Calculated properties

Task: estimate the HSE06 result for the Σ59 (553)[1-10] symmetric tilt grain boundary in diamond-cubic Si (remark: from thin grains and few k-points, so it can be tenths of an eV off; the cell has a built-in field; may depend on the cell's size).
Answer: calculated band gap 1.19 eV, highest occupied state energy referenced to the bulk valence-band maximum -0.10 eV and lowest unoccupied state relative to the bulk CB minimum -0.05 eV

Q: What does r2SCAN give for cleavage through a sheet of interstitial H in the (10-10) plane of AlN [P63mc] (wurtzite structure, 6.47 H per nm² or 1 per primitive cell of the plane, neutral cell, cut between atomic planes 1.79 Å apart, with Al and N outermost on both sides) (remark: on a k-mesh that may miss the band edges)?
A: The calculated band gap at large rigid separation is 1.00 eV.